{"compound": "CoH2Ni", "space_group": "P4/mmm", "method": "r2SCAN", "largest atomic moment [μB]": 1.60, "magnetisation [T]": 0.00, "size of the spin polarisation at Fermi level [%]": 0.0, "lead of parallel spins over the best other order [meV per magnetic atom]": -42}
{"compound": "K3NiO2", "space_group": "P42/mnm", "method": "r2SCAN", "largest atomic moment [μB]": 0.82, "magnetisation [T]": 0.09, "lead of parallel spins over the best other order [meV per magnetic atom]": 0.0}